Computed values

| Formula | Symmetry | Functional | Volume [Å³ per atom] |
|---|---|---|---|
| VTa | P4/nmm | MACE-MPA-0 (machine-learned potential) | 15.9 |
| Sr3AsClBr2 | P4/mmm | LAK | 34.6 |
| ScPtCuIn | F-43m | BEEF-vdW | 17.7 |
| Ti3NbAl2N2 | P3m1 | GGA-PBEsol | 13.1 |